Simulation summary

- NbSi5C6 (P3m1, no. 156): DFT (r2SCAN) calculated density 3.848 g/cm^3, average nearest-neighbor distance ⟨dNN⟩ 1.907 Å, a-axis length 3.117 Å, unit-cell edge length c 15.66 Å, mean distance d_avg of the 4 nearest atoms from the Nb site 2.073 Å